{"compound": "B6P", "space_group": "R-3m", "system": "at 3 GPa", "method": "DFT-r2SCAN", "computed smallest direct gap [eV]": 2.749}